Q: What does DFT (LDA) give for rhombohedral In4NAs3 (11-20) [R3m] (t_film = 6.1 Å)?
A: The ionization potential is 5.10 eV.

Task: estimate the rev-vdW-DF2 result for a neutral Nb-on-Hf antisite in HfNb3Al2C2 [P3m1] (32-atom cell, from the pure elements) (remark: doubtful: it includes the strain energy of another functional's geometry).
Answer: defect formation energy 0.47 eV

Q: What does SevenNet-0 (machine-learned potential) give for N at the O position (N_O) (next to 2 Nb) in tetragonal Ba2ZrNbO6 [P4/mmm] (1-in-24 replacement)?
A: The substitution energy is 2.42 eV.

Q: What does DFT-PBE give for rhombohedral FePt2Ni4 (11-20) [R-3m] (t_film = 4.0 Å)?
A: The net moment is 1.00 μB per atom.

Q: What does DFT (LDA) give for Fe3PtNi2 [Cmmm] (remark: doubtful: it includes the strain energy of another functional's geometry)?
A: The energy of formation is -0.04 eV per atom.

Q: What does DFT (LDA) give for hexagonal TaGeC2 [P6_3mc]?
A: The lattice constant a is 3.251 Å, the lattice constant c is 11.22 Å, the density is 8.979 g/cm³, the mean distance to the nearest neighbour is 2.007 Å and the shortest distance between two atoms is 1.974 Å.

Task: estimate the DFT-PBE result for trigonal WTi3Se5TeS2 [P3m1].
Answer: density of states within about 0.4 eV of the Fermi level 0.389 states/eV per atom

Task: estimate the DFT (LDA) result for trigonal MnFeNi (11-20) [P3m1] (t_film = 6.1 Å) (remark: doubtful).
Answer: work function 4.42 eV